Computed values

| formula | symmetry | method | result |
|---|---|---|---|
| TiMoMgC | No. 186 | r²SCAN | lattice constant a 3.046 Å; lattice constant c 14.66 Å; density 5.079 g/cm³; mean distance to the nearest neighbour 2.322 Å; mean distance from Ti to its 3 nearest neighbours 2.085 Å |
| Ti4Mo | No. 87 | r²SCAN | lattice constant a 7.254 Å; lattice constant c 3.207 Å; density 5.658 g/cm³; mean distance to the nearest neighbour 2.665 Å; mean distance from Mo to its 8 nearest neighbours 2.665 Å |